compound	space group	case	theory	result
AcScO3	Pnma	-	DFT-r2SCAN	energy gain upon hole self-trapping 0.26 eV; single-particle level of the hole polaron measured from the VBM 1.28 eV
K2ZrAs2	P-3m1, #164	-	BEEF-vdW	volume 34.5 Å³/atom
Ba4Al2Hf2O11	P63/mmc, #194	compare: mixture	RPBE	V_0 (RPBE) 15.23 Å³/atom; RPBE enthalpy of formation ΔH_f at 0 K -2.915 eV/atom
Sc2Sb	P4/nmm, #129	(001) facet	DFT-PBE	E_surf 0.79 J/m^2
Ge(SO4)2	P-3, #147	-	r2SCAN+D4	E_exfol 12.2 meV Å⁻²; non-dispersion part of the exfoliation energy 1.4 meV Å⁻²
Gd2(CN2)3	C2/m, #12	-	DFT-r2SCAN	ρ_calc 4.96 g/cc; E_compound − E_competing phases -241 meV per atom; atomisation energy per atom 6.31 eV/atom
PaSiSe	P4/nmm, #129	-	DFT-r2SCAN	volume 21.6 Å³/atom
ZnTe, doped with 10^19 cm⁻³ Li, grown at 700 °C with anion share 1	-	-	VASP (PBEsol)	log10 p (cm^-3) 19.11; acceptor ionization energy 0.0447 eV; log₁₀(solubility/cm⁻³) 20.54; supersaturation in energy terms -0.468 eV
Rb9I7	Fm-3m, #225	-	r2SCAN+rVV10	ρ_calc 3.26 g/cc; E_compound − E_competing phases 96 meV per atom; atomisation energy per atom 2.50 eV/atom
ScSnSbO6	P312, #149	-	DFT-r2SCAN	volume 12.0 Å³/atom
Ga32In4N36 with the Mg–As pair defect	-	-	HSE06 multiphonon capture (equal parabolas, linear coupling) plus radiative capture	log₁₀ of the hole capture rate constant -10.6 cm³/s
CeZrSb	P4/nmm, #129	-	r2SCAN+rVV10	largest site-resolved magnetic moment 1.24 μ_B; spin polarization ratio at the Fermi energy (absolute value) 0.0 %
UOS	P4/nmm	-	DFT-r2SCAN	formation energy -2.80 eV/atom
Ca2Pt	Pnnm, #58	(101) facet	DFT-PBE	E_surf 0.66 J/m^2
TmAgPo2	P-421m, #113	Vac_Po	the study of a defect (r2SCAN+rVV10, against HSE06's band edges)	mid-gap defect formation energy in the most favourable chemical-potential limit 2.58 eV
thallium ejected from its site in the InSb lattice	-	-	DFT-PBEsol	vacancy–interstitial pair formation energy 2.28 eV